Simulation summary

Crystal  System  Theory  Remark  gas-phase electronic term ΔE‡_gas of the Gibbs energy of activation at 25 °C [kJ mol⁻¹]  ΔΔG‡_solv (continuum model, 25 °C) [kJ mol⁻¹]  ZPE contribution to ΔG‡ at 25 °C [kJ mol⁻¹]  Thermal enthalpy component of the free energy barrier at 25 °C [kJ mol⁻¹]  Entropic contribution (−TΔS‡) to the Gibbs free energy of activation at 25 °C [kJ mol⁻¹]
Zr-O bond-breaking step in wet etching of ZrO2 (modeled by the Zr(OH)3-OZr(OH)3 cluster) by liquid water  no additional explicit H2O molecules, 1 mol/L etchant, hydrolytic route  ωB97M-V/SMD//B3LYP-D4  this method missed its lab check; the metal has fewer neighbors than in many solids, so may react far more easily than its film; the metal may hold too few waters; ωB97M-V's barriers on metals are below measured ones; forms with a further bridge, which can be much lower, were left out  31.9  20.8  -2.3  -3.7  7.7
Si-Si bond cleavage in Si(SiH3)(OH)2-SiH3 (a cluster model of silicon) by HF2⁻ in aqueous solution  4 additional explicit H₂O, etchant at 1 mol L⁻¹, associative reaction path  ωB97M-V/SMD//B3LYP-D4  this method missed its lab check  -87.7  76.0  5.9  -1.6  55.5